First-principles data

When the aqueous cleavage of the Ga-Sb bond of GaCl2(H2O)-SbH2 (a cluster model of GaSb) by acid hydrolysis with H3O⁺ (3 further explicit waters, etchant at 1 mol/L, hydrolysis) is calculated with r2SCAN-D4/SMD//B3LYP-D4 (remark: this method missed its lab check; the metal has fewer neighbors than in many solids, so may react far more easily than its film; the metal may hold too few waters; ωB97M-V's barriers on metals are below measured ones), the Gibbs free energy of activation ΔG‡ at 25 °C for the greatest climb from the reactants or any previously reached minimum is 78.1 kJ/mol and the log10 of the Eyring rate constant per bond (s⁻¹) at 25 °C and 1 M etchant is -0.9.
We ran r2SCAN-D4/SMD//B3LYP-D4 on the aqueous cleavage of the Si-N bond of SiF2-NH in the ring SiF2NH(SiH2NH)2 (a cluster model of silicon nitride) by F⁻ (3 further explicit waters, etchant at 1 mol/L, an alternative to the lowest path found, associative path) (remark: this method missed its lab check; ωB97M-V's Si-N barriers are far below those from measured etch rates) and found that its Gibbs free energy of activation ΔG‡ at 25 °C for the greatest climb from the reactants or any previously reached minimum is 70.5 kJ/mol.
When Hf-O bond scission by aqueous OH⁻ in HfF3-OSi(OH)3 (a model cluster for Hf silicate) (hydrolysis in 1 M etchant with 3 extra explicit solvent waters) is calculated with ωB97M-V/SMD//B3LYP-D4 (remark: this method missed its lab check; rough, as its top isn't a saddle; the metal has fewer neighbors than in many solids, so may react far more easily than its film; the metal may hold too few waters; ωB97M-V's barriers on metals are below measured ones; forms with a further bridge, which can be much lower, were left out), the Gibbs free energy of activation ΔG‡ at 25 °C for the greatest climb from the reactants or any previously reached minimum is 56.6 kJ/mol and the log10 of the Eyring rate constant per bond (s⁻¹) at 25 °C and 1 M etchant is 2.9.
We ran r2SCAN-D4/SMD//B3LYP-D4 on HF-facilitated water attack on cluster-modeled SiGe (Ge(SiH3)(OH)2-SiH3) with Ge-Si bond rupture in an aqueous medium (with 3 extra explicit water molecules and 1 M etchant, via a direct route with no adduct, other than the lowest route identified) (remark: this method missed its lab check; ωB97M-V's barriers for Ge and SiGe are far above those from measured etch rates) and found that its Gibbs free energy of activation ΔG‡ at 25 °C for the greatest climb from the reactants or any previously reached minimum is 155.0 kJ/mol.